With RPBE//PBE0-D3(BJ), we obtain for the gas-phase reaction SiH(CH3)3 → SiH(CH3)2 + CH3 (remark: not checked against measurements) a 298 K enthalpy of reaction of 336.9 kJ/mol.